First-principles data

r²SCAN+rVV10 run on rhombohedral YBiTe3 (10-17) in R-3m, rhombohedral finished: surface energy = 0.56 J/m²
r²SCAN run on CaAl2TiN4 in R-3m, (10-11) surface finished: surface energy = 1.37 J/m²